DFT results

Calculations on F-43m BeSe(110) on P3121 AlAsO4(01-12) with r2SCAN+rVV10 with HSE06 band edges yield a band offset VBM(BeSe) − VBM(AlAsO4) of 3.37 eV and a band offset CBM(BeSe) − CBM(AlAsO4) of 0.477 eV. With r2SCAN+rVV10, we obtain for ZnO(0001)A [P63mc] on a HfSe2(0001) [P-3m1] substrate a separation work of 1.14 J/m2, a minimum distance across the interface d_min of 1.83 Å and a dipole-induced potential shift at the interface of -0.554 eV. With DFT (r2SCAN), we obtain for V8Nb3ZrB8C4 [Cmmm] a shear modulus of 191 GPa and a modulus of elasticity in tension of 468 GPa. Calculations on CaSe(100) [Fm-3m] on a BaSnO3(100) [Pm-3m] substrate with r2SCAN+rVV10 yield a separation work of 1.83 J/m2, a minimum distance across the interface d_min of 2.59 Å and a dipole-induced potential shift at the interface of 0.525 eV. With r2SCAN+rVV10, we obtain for 4H SiC(11-20) on P63mc AlN(11-20) a separation work of 4.67 J/m2, a minimum distance across the interface d_min of 1.82 Å and a dipole-induced potential shift at the interface of 1.71 eV. With DFT (r2SCAN), we obtain for CoTa6B2 [P-62m] a total magnetic moment per atom of 0.00 μB per atom. With r2SCAN+rVV10 with HSE06 band edges, we obtain for MgO(100) [Fm-3m] covered by ScAl3(111) [Pm-3m], lattice match 2 (remark: this method failed a lab check: a barrier's change between two metals on one substrate) a Schottky barrier to the conduction band of 2.86 eV and a Schottky barrier to the valence band of 3.83 eV. Calculations on MgCl2(0001) [P-3m1] on a MgAs4(100) [P41212] substrate with r2SCAN+rVV10 yield a separation work of 0.122 J/m2, a minimum distance across the interface d_min of 2.83 Å and a dipole-induced potential shift at the interface of -0.465 eV. With r2SCAN+rVV10, we obtain for Au(111) [Fm-3m] on a ZrSi2(001) [Cmcm] substrate, lattice match 3 a separation work of 2.55 J/m2, a minimum distance across the interface d_min of 2.37 Å and a ΔΦ (Au relative to ZrSi2) of 0.848 eV. With r2SCAN+rVV10, we obtain for In2Se3-tet on WSe2 a binding energy between the layers of 14.5 meV/Å², a van der Waals gap of 3.52 Å and an interface dipole (ID) of 0.0176 eV. With r2SCAN+rVV10 with HSE06 band edges, we obtain for PbTe(100) [Fm-3m]/MgO(100) [Fm-3m] a band offset VBM(PbTe) − VBM(MgO) of 1.96 eV and a band offset CBM(PbTe) − CBM(MgO) of -4.35 eV. Calculations on LaGa2(0001) [P6/mmm] on a C(100) [Fd-3m] substrate, lattice match 4 with r2SCAN+rVV10 yield a minimum distance across the interface d_min of 2.29 Å and a dipole-induced potential shift at the interface of -2.45 eV. With r2SCAN+rVV10, we obtain for Ta(100) [Im-3m] on a GeTe(11-20) [R3m] substrate, lattice match 2 (remark: this method failed a lab check: work of separation) a separation work of 3.57 J/m2. Calculations on MgO(100) [Fm-3m] covered by HfN(100) [Fm-3m] with r2SCAN+rVV10 with HSE06 band edges (remark: this method failed a lab check: a barrier's change between two metals on one substrate) yield a Schottky barrier to the conduction band of 1.89 eV and a Schottky barrier to the valence band of 4.80 eV. With r2SCAN+rVV10, we obtain for ZnS(110) [F-43m] on a TiNiSn(110) [F-43m] substrate a separation work of 1.54 J/m2, a minimum distance across the interface d_min of 2.29 Å and a dipole-induced potential shift at the interface of 0.219 eV. With r2SCAN+rVV10, we obtain for FeCo(110) [Pm-3m] on a HgF2(110) [Fm-3m] substrate a minimum distance across the interface d_min of 1.93 Å and a dipole-induced potential shift at the interface of -0.615 eV. With r2SCAN+rVV10 with HSE06 band edges, we obtain for NaBr(100) [Fm-3m]/As2Se3(010) [P21/c] a band offset VBM(NaBr) − VBM(As2Se3) of -1.33 eV and a band offset CBM(NaBr) − CBM(As2Se3) of 2.04 eV. Calculations on LaZn(110) [Pm-3m] on a CaS(100) [Fm-3m] substrate with r2SCAN+rVV10 (remark: this method failed a lab check: work of separation) yield a separation work of 0.720 J/m2. With r2SCAN+rVV10, we obtain for Ti(10-10) [P63/mmc] on a CuRhO2(01-12) [R-3m] substrate a minimum distance across the interface d_min of 1.86 Å and a dipole-induced potential shift at the interface of -0.433 eV. With r2SCAN+rVV10 with HSE06 band edges, we obtain for PbSe(100) [Fm-3m]/RbN3(001) [I4/mcm] a band offset VBM(PbSe) − VBM(RbN3) of 2.65 eV and a band offset CBM(PbSe) − CBM(RbN3) of -2.60 eV. With G0W0 with the Bethe-Salpeter equation (from r2SCAN), we obtain for tristrontium aluminate (Sr3Al2O6) [I4/mmm] an energy of the lowest-lying direct excitonic state at the G₀W₀+BSE level of 3.93 eV and a computed exciton binding energy included in the optical gap of 0.81 eV. With DFT (r2SCAN), we obtain for the Ag/Re interface an interfacial energy γ of 1.59 J/m2 and an interfacial work of separation of 2.07 J/m2. Calculations on Sb2Te2Se(0001) [R-3m] on a Si2N2O(110) [Cmc21] substrate with r2SCAN+rVV10 yield a separation work of 0.533 J/m2, a minimum distance across the interface d_min of 2.51 Å and a dipole-induced potential shift at the interface of -1.27 eV. Calculations on the InxGa1−xAs (x = 0.6875)/InxGa1−xAs (x = 0.3125) interface on a (001) In0.75Al0.25As substrate with HSE06 with spin–orbit coupling yield a band offset CBM(In0.3125Ga0.6875As) − CBM(In0.6875Ga0.3125As) of 0.0878 eV, a band offset VBM(In0.6875Ga0.3125As) − VBM(In0.3125Ga0.6875As) of -0.129 eV, a computed E_g(In0.6875Ga0.3125As) of 0.405 eV and a computed E_g(In0.3125Ga0.6875As) of 0.364 eV. Calculations on BiFeO3(11-20) [R3c] on a LaAlO3(10-14) [R-3c] substrate with r2SCAN+rVV10 yield a separation work of 2.89 J/m2, a minimum distance across the interface d_min of 1.89 Å and a dipole-induced potential shift at the interface of 0.214 eV. Calculations on Nb2SiS [Pmm2] with DFT (r2SCAN) yield a V/N of 16.3 Å3/atom. With r2SCAN+rVV10 with HSE06 band edges, we obtain for La3TaO7(100) [Cmcm]/GaN(11-20) [P63mc] a band offset VBM(La3TaO7) − VBM(GaN) of -0.416 eV and a band offset CBM(La3TaO7) − CBM(GaN) of 1.31 eV. With DFT (r2SCAN), we obtain for Zn2Ni4Si [P4/mmm] a total magnetic moment per atom of 0.00 μB per atom. Calculations on Sc2NbWC3H [R3m] with DFT (r2SCAN) yield a V/N of 11.4 Å3/atom. Calculations on PbI2(0001) [P63mc] [4H polytype]/BeF2(10-11) [P3121] with r2SCAN+rVV10 with HSE06 band edges yield a band offset VBM(PbI2) − VBM(BeF2) of 5.89 eV and a band offset CBM(PbI2) − CBM(BeF2) of -2.98 eV. Calculations on P6/mmm FeSn(0001) on P-3m1 CaI2(0001) with r2SCAN+rVV10 with HSE06 band edges (remark: this method failed a lab check: a barrier's change between two metals on one substrate) yield a Schottky barrier to the conduction band of 1.82 eV and a Schottky barrier to the valence band of 2.46 eV. With r2SCAN+rVV10, we obtain for Ti(10-11) [P63/mmc] on a ZnGa2Se4(100) [I-4] substrate (remark: this method failed a lab check: work of separation) a separation work of 2.30 J/m2.